Simulation summary

Au2AsPO8 (P-4, no. 81) / TM (remark: doubtful) / mean electron mass 3.12 electron masses
C9H8ClNO3 (P-1), at 6 GPa / LDA / mean electron mass 2.10 electron masses
LiSn2Cl5 (P1, no. 1) / r²SCAN-L / mean electron mass 0.70 electron masses
KIrTe2 (P-3m1, no. 164) / r2SCAN / mean electron mass 0.30 electron masses
NiTa2Cl12 (P-1, no. 2), -3.6% uniaxial strain along [100] / r²SCAN+rVV10 (remark: doubtful) / mean electron mass 3.79 electron masses
Cs2Rb2HgSb2 (R-3m, no. 166), -2% biaxial strain in the (0001) plane / PBEsol+D3 / mean electron mass 0.28 electron masses
C16H11IO (P1, no. 1) / r²SCAN+rVV10 (remark: doubtful) / mean electron mass 4.57 electron masses
36H-SiC (P3m1), +6.75% shear strain between [0001] and [11-20] / HSE06 / mean electron mass 0.54 electron masses [lab value: unstrained SiC (phase not stated): electron mass 0.6 m_e (mean value)]
K4AuCuAsP (Cm), at 1 GPa / N12 / mean electron mass 0.38 electron masses
BaHfS3 (R-3) / PBEsol / mean electron mass 0.79 electron masses
Pb2SSe, nanosheet, +1.6% biaxial strain in its plane / PBEsol / mean electron mass 0.15 electron masses
Na2ZnF4 (I4/mmm, no. 139) / SG4 / mean electron mass 0.54 electron masses
AgC6F5 (Cmcm, no. 63), +2.25% shear strain between [001] and [100] / GLLB-SC / mean electron mass 1.69 electron masses
BaSrYFeO6 (F-43m, no. 216) / r2SCAN / mean electron mass 1.02 electron masses
BiAs7S12 (Pm, no. 6) / HSE06+D3(BJ) / mean electron mass 0.36 electron masses
C5H5Cl3Zr (P21/m, no. 11), at 1.5 GPa / rVV10 / mean electron mass 1.76 electron masses
SrTiV2O8 (C2/m, no. 12) / LDA / mean electron mass 1.06 electron masses
SrPbTeO6 (P312) / mTASK / mean electron mass 0.63 electron masses
rhombohedral Lu6MoO12 (R-3) / r2SCAN (remark: doubtful) / mean electron mass 2.99 electron masses
SrIn2CdCl6 (R3) / PBEsol / mean electron mass 0.93 electron masses
Bi2SnGeSb2Te8 (Pm) / r²SCAN+rVV10 / mean electron mass 0.11 electron masses
LiNbPtZn (F-43m) / HSE12s / mean electron mass 0.25 electron masses
Pb2Mg3S4Se (R3m, no. 160) / PBEsol / mean electron mass 0.71 electron masses
GeS2 (I-42d, no. 122), +2% biaxial strain in the (100) plane, other dimensions held / PBEsol / mean electron mass 0.83 electron masses
AgInGeSe4 (I-4, no. 82) / PBEsol / mean electron mass 0.09 electron masses
α-O, -4.5% biaxial strain in the (100) plane / LDA / mean electron mass 2.11 electron masses
β-SnSe (Cmcm), +1.5% biaxial strain in the (001) plane / r2SCAN / mean electron mass 0.20 electron masses
higher manganese silicide Mn4Si7, -1.6% uniaxial strain along [001] / HISS / mean electron mass 1.36 electron masses
KNaPH (P3m1) / PBEsol / mean electron mass 0.27 electron masses
C20H17N3O3 (P1), at 1 GPa / rVV10 (remark: doubtful) / mean electron mass 4.30 electron masses
Sc3In3WO12 (R3, no. 146) / PBEsol (remark: doubtful) / mean electron mass 2.70 electron masses
C10H8I2N2Pt (C2/c, no. 15), at 2 GPa / HSE03 (remark: doubtful) / mean electron mass 2.40 electron masses